First-principles data

formula; symmetry; method; hull distance [meV atom⁻¹]; cohesive energy [eV/atom]; calculated density [g/cm³]; formation energy with SOC [eV/atom]
YBiO3; Pnma; DFT-r2SCAN; 53; 5.53; 7.63; -2.459